{"formula": "ordered PdIn₀.₅Al₀.₅", "sg": "P4/mmm, No. 123", "xc": "r²SCAN", "net magnetization [Bohr magnetons per atom]": 0.0}
{"formula": "AsMnO₄", "sg": "P2₁/c, No. 14", "xc": "HSE06, on the structure from r2SCAN+U", "optical dielectric constant": 3.82}
{"formula": "anti-Th3P4-type Sb₃Y₄", "case": "(310) slab", "xc": "r2SCAN+rVV10", "surface energy γ [J m⁻²]": 1.1}
{"formula": "CTaTi₂", "sg": "C2/m, No. 12", "xc": "Ziman's formula (on r2SCAN's electron-phonon coupling, with PBEsol's spin-orbit correction)", "temperature coefficient of the phonon-limited resistivity at room temperature [% per K]": 0.371}
{"formula": "rock-salt SrTe", "sg": "Fm-3m, No. 225", "xc": "r²SCAN", "lattice thermal conductivity κa at room temperature from r2SCAN BTE calculations [W/(m·K)]": 9.95, "lattice thermal conductivity along the b axis at room temperature (BTE, r2SCAN) [W/(m·K)]": 9.95, "c-axis κ_lat at room temperature from first-principles Boltzmann transport (r²SCAN) [W/(m·K)]": 9.95, "mean free path above which phonons carry half of the heat at room temperature (Boltzmann transport, r²SCAN) [nm]": 33.2, "isotopically pure average lattice thermal conductivity at room temperature (r2SCAN, BTE) [W/(m·K)]": 10.33, "Γ_4ph/Γ_total of heat-carrying phonons at room temperature (r2SCAN, BTE) [%]": 17.0}
{"formula": "CrO₇RbV₂", "sg": "P2₁/c, No. 14", "case": "temperature: 300", "xc": "r2SCAN+U", "four-phonon scattering fraction for heat-carrying modes at room temperature from the Boltzmann transport equation with r2SCAN+U [%]": 17.2, "r2SCAN+U BTE phonon MFP at 50% thermal conductivity accumulation at room temperature [nm]": 3.9}
{"formula": "ZnSiAsP", "sg": "I212121", "case": "bands: r2scan, direction: fastest, kelvin: 300, field: 100, length: 50", "xc": "Monte Carlo on r2SCAN's valleys", "peak drift velocity vp of electrons [10⁷ cm/s]": 1.11, "applied field needed to bring electrons to 90% of their highest drift velocity [kV/cm]": 37, "relative decrease in electron velocity between the peak-velocity field and twice that field [%]": 9, "electron drift velocity at 100 kV/cm [10⁷ cm/s]": 1.08, "electron ⟨E⟩ at 100 kV/cm [eV]": 0.205, "mean electron velocity over the first 50 nm of travel (E = 100 kV/cm) [10⁷ cm/s]": 1.30}
{"formula": "Sn₅Te₆", "sg": "C2/m, No. 12", "case": "temperature: 300", "xc": "Boltzmann equation in r2SCAN", "remark": "without scattering by electrons; metallic, and in good metals electrons carry most of the heat; the lattice part leaves out scattering by electrons, so may be too high", "average κL (r2SCAN, 300 K) [W/(m·K)]": 1.12, "lattice thermal conductivity along the least conductive direction at room temperature (BTE, r2SCAN) [W/(m·K)]": 0.92, "lattice thermal conductivity anisotropy ratio κ_max/κ_min at room temperature (BTE, r2SCAN)": 1.55}
{"formula": "Ge₃LiSbTe₅", "sg": "R3m, No. 160", "case": "temperature: 300, mass of: Li, mass: 72.6", "xc": "Boltzmann equation in r2SCAN, with Li's mass set to 72.6", "wave-like tunneling fraction of the lattice thermal conductivity at room temperature from the Boltzmann transport equation in r2SCAN with the mass of one element altered [%]": 40.45, "four-phonon scattering fraction for heat-carrying modes at room temperature from the Boltzmann transport equation with r2SCAN and an altered atomic mass for one element [%]": 28.2, "mean free path above which phonons carry half of the heat at room temperature (Boltzmann transport equation, r²SCAN, altered mass for one element) [nm]": 2.2, "κL along a at room temperature (BTE, r2SCAN, one element's mass modified) [W/(m·K)]": 0.81, "κl,b (300 K, BTE, r2SCAN, mass substitution on one element) [W/(m·K)]": 0.81, "lattice thermal conductivity along the c axis at room temperature (BTE, r2SCAN, one element's mass modified) [W/(m·K)]": 0.31}
{"formula": "fluorite-type FeSi₂", "xc": "Meep, on r2SCAN", "wire-grid polarizer extinction ratio at 193 nm [dB]": 29.0, "193 nm transmittance as a wire-grid polarizer [%]": 37}
{"formula": "Ca₃Ge₄Ru₄", "sg": "I-43m, No. 217", "xc": "r²SCAN", "E_form [eV atom⁻¹]": -0.6}
{"formula": "PtRhSr₄", "sg": "C2/c, No. 15", "xc": "r²SCAN", "√⟨v_F²⟩ [10⁵ m/s]": 3.81, "plasma frequency for light polarized along a [eV]": 2.49, "ωp (E ∥ b) [eV]": 1.78, "c-axis plasma energy ħω_p [eV]": 2.85}